[HSE06+D3] BTe3O3F15 (P63/m), -1.5% biaxial strain in the (0001) plane: strain perpendicular to the (0001) plane = 0.171 %
[GLLB-SC] orthorhombic SrSnO3 (Imma, No. 74), +1.2% uniaxial deformation along [010] (remark: doubtful): hole effective mass m_h* harmonically averaged over directions = 1.890 m0
[DFT-r2SCAN] NaLi2Rh3S6 (R-3), -0.8% uniaxial strain along [0001]: hole effective mass m_h* harmonically averaged over directions = 1.317 m0, E_strained − E_unstrained = 0.268 meV/atom, longitudinal stress in uniaxial tension (+) or compression (−) = -0.651 GPa
[DFT-r2SCAN] triclinic Cu2CdGeS4 (P1, No. 1): electron effective mass m* = 0.14 m0
[DFT-r2SCAN] monoclinic ZnV2Se4 (C2/m, No. 12): formation energy from the elements = -0.73 eV atom⁻¹
[DFT-r2SCAN] YCu2Sn2 (P4/nmm): computed band gap = 0.00 eV
[DFT-HSE06] AlSiO3 (P-31m), +2% uniaxial strain along [1-100], other dimensions held (remark: doubtful): electron effective mass m* = 1.06 m0
[MACE-MPA-0 (machine-learned potential)] cubic YAuZn4 (F-43m, No. 216) (remark: without LO-TO splitting): maximum zone-center phonon frequency (no LO-TO splitting) = 211 cm-1